Calculated properties

[r2SCAN on r2SCAN+rVV10 geometries] a free-standing (100) film of 6 cation layers cut from antipolar orthorhombic (Pbca) HfO2, indexed on a 10.0 × 5.2 × 5.0 Å cell, with 1 NH3 taken up on each face per 26 Å² cell (remark: not checked against measurements): E_surf (mean of both faces, relative to the crystal and free NH3 at 0 K) = 1.14 J/m2, total energy referenced to the bulk monoclinic (P21/c) crystal and isolated NH3 molecules at T = 0 K = 356.5 meV per cation, parent-crystal ΔE vs. bulk monoclinic (P21/c) = 44.1 meV per cation, reaction energy per NH3 taken up by the bare film (negative if exothermic) = -1.592 eV
[r2SCAN+rVV10] vacuum-separated Hf0.5Zr0.5O2 (110) slab containing 6 cation planes and constructed from the tetragonal structure (space group P42/nmc), indexed on a 3.6 × 3.6 × 5.2 Å cell, Hf and Zr in alternate planes, 2×1 cell, bare, held to its symmetry (remark: not checked against measurements; keeps its phase only while its symmetry is held): E_surf (mean of both faces) = 2.19 J/m2, energy with respect to the bulk monoclinic (P21/c) phase = 693.0 meV per cation, E − E_min (E_min: lowest energy found for this film) = 176 meV per cation, abs(E_vac(top face) − E_vac(bottom face)) = 0.00 eV
[PBEsol on r2SCAN+rVV10 geometries] vacuum-separated ZrO2 (110) slab containing 5 cation planes and constructed from the tetragonal structure (space group P42/nmc), indices in the a, b, c = 3.6, 3.6, 5.2 Å setting, adsorbate-free, no symmetry breaking allowed (remark: not checked against measurements; keeps its phase only while its symmetry is held): E_surf (mean of both faces) = 1.90 J/m2, energy with respect to the bulk monoclinic (P21/c) phase = 706.6 meV per cation, abs(E_vac(top face) − E_vac(bottom face)) = 0.00 eV
[r2SCAN on r2SCAN+rVV10 geometries] a free-standing (100) film of 10 cation layers cut from α-PbO2-type (Pbcn) TiO2, indexed on a 4.5 × 5.5 × 4.9 Å cell, bare (remark: not checked against measurements): E_surf (mean of both faces) = 1.48 J/m2, abs(E_vac(top face) − E_vac(bottom face)) = 0.00 eV
[r2SCAN+rVV10 on rescaled PBEsol geometries] TiN (titanium nitride) (Fm-3m), (9 -1 1) face, off-axis (100), non-reconstructed, step termination of lowest PBEsol energy at midpoint μ, min. coordination 3 at N, nitrogen surplus of 0.5 atoms/period after accounting for bulk and terraces (remark: not checked against measurements): E_surf (chemical potentials midway between the pure elements' limits) = 2.10 J/m2